First-principles data

| Crystal | Functional | Remark | Result |
|---|---|---|---|
| CH3CHCH2* → CH3CHCH* + H* on Ru(10-11) | r²SCAN+rVV10//rev-vdW-DF2 | the same calculation in rev-vdW-DF2 missed its lab check | activation energy (Ea) relative to the adsorbed reactant state 0.33 eV; saddle-point energy with respect to the gaseous reactant -1.58 eV |
| reaction cyclo[C(CH3)CH2CHCHCHCH]* → PhMe* + H* on Mo(110) | RPBE//rev-vdW-DF2 | - | activation energy (Ea) relative to the adsorbed reactant state 0.09 eV |